Calculated properties

With r2SCAN, we obtain for As2 Sc3 (space group P4/mbm) a density of 4.77 g/cm³, an energy above competing phases of 43 meV/atom, a cohesive energy of 4.85 eV/atom and a states at Fermi level of 0.52 per eV per atom.
With r2SCAN+U+rVV10, we obtain for Cl6 Re1 V1 (space group P-31c) a density of 4.09 g/cm³ and an energy above competing phases of 14 meV/atom.
With r2SCAN+rVV10, we obtain for Al1 Li1 O6 Pt2 (space group R3) a density of 8.69 g/cm³ and a cohesive energy of 4.99 eV/atom.
With r2SCAN+rVV10, we obtain for F1 Mn2 Sb1 (space group P4/mmm) a density of 5.73 g/cm³, a cohesive energy of 3.68 eV/atom and a states at Fermi level of 0.128 per eV per atom.
With r2SCAN, we obtain for RbFeTi2O6 (space group Immm) a density of 3.96 g/cm³ and a cohesive energy of 5.92 eV/atom.
Calculations on As1 Cl3 O1 (space group P2_1/m) with r2SCAN+D4 yield a density of 2.43 g/cm³.
With r2SCAN, we obtain for CsKF2 (space group Fd-3m) a density of 3.83 g/cm³, an energy above competing phases of 23 meV/atom and a cohesive energy of 3.69 eV/atom.
Calculations on MnCoSn4 (space group I422) with r2SCAN yield a density of 8.38 g/cm³, a cohesive energy of 3.44 eV/atom and a states at Fermi level of 0.26 per eV per atom.
With r2SCAN, we obtain for Mn1 N1 Si1 Th1 (space group P4/nmm) a density of 7.61 g/cm³, an energy above competing phases of 58 meV/atom, a cohesive energy of 5.70 eV/atom and a states at Fermi level of 0.21 per eV per atom.
With r2SCAN+U, we obtain for Cl6 Mn1 Na3 (space group P2_1/c) a density of 2.45 g/cm³ and an energy above competing phases of 18 meV/atom.
With r2SCAN+U, we obtain for Co2 Cs2 O5 (space group R-3m) a density of 4.51 g/cm³ and an energy above competing phases of 126 meV/atom.
With PBEsol, we obtain for B3 Ni7 (space group P6_3mc) a density of 8.29 g/cm³ and a states at Fermi level of 0.51 per eV per atom.